Computed values

compound  space group  functional  elastic constant C44 [GPa]  Poisson's ratio (Hill average)  Vickers hardness (empirical estimate) [GPa]
InGa2Al2Sb5  R3m, No. 160  PET-OMat-S (machine-learned potential)  22.26  0.255  3.759